DFT results

HISS gives a substitutional magnesium impurity at the silicon site next to a carbon vacancy in 4H-silicon carbide (on the hexagonal site of C and the quasi-cubic site of Si, net spin 0 μB at charge 0 and 1 μB at charge -1) (remark: this method missed its lab check) a transition level above valence band (0/-1) of 2.58 eV and a transition level below conduction band (0/-1) of 1.10 eV. r2SCAN gives a substitutional germanium impurity at the gallium site next to a nitrogen vacancy in GaN (gallium nitride) (in its lowest form at each charge) (remark: the pair may not be bound; its two charges lie on unlike sites or axes; not checked against measurements) a transition level above valence band (+2/+1) of 1.54 eV, a pressure coefficient of the transition level's height above the valence band (+2/+1) of -14 meV/GPa and a pressure coefficient of the transition level's depth below the conduction band (+2/+1) of 49 meV/GPa. HSE06 predicts that a native gallium interstitial in InGaZnO4 (IGZO) in P2/m (with its cations ordered, net spin 1 μB at charge +2 and 0 μB at charge +1, in a metastable form at charge +1) (remark: one charge is never the lowest (negative U); the same atoms are lower as another defect) has a transition level above valence band (+2/+1) of 2.71 eV and a transition level below conduction band (+2/+1) of 0.31 eV. DD-RSH-CAM predicts that Si on Y's site in cubic Y2O3 in Ia-3 (on the 24d site with 6 O neighbours at a mean 2.28 Å) (remark: the host's gap may be too wide; this method missed its lab check) has a transition level above valence band (+1/0) of 5.99 eV and a transition level below conduction band (+1/0) of 1.09 eV.